Simulation summary

hexagonal GaN, interstitial H, charge 0, spin 1/2, about C3v symmetry, nucleus: Ga with 4 N at 1.94 to 1.95 Å, 4.06 Å from the atom with the most spin, mean of 3 alike
functional: HSE06 hybrid DFT
remark: this charge is never the stable one; the isotropic part lacks core polarization
smallest-magnitude principal value of the ⁶⁹Ga hyperfine tensor: 72.1 MHz
intermediate-magnitude principal value of the ⁶⁹Ga hyperfine tensor: 72.1 MHz
⁶⁹Ga A-tensor eigenvalue of largest magnitude: 92.5 MHz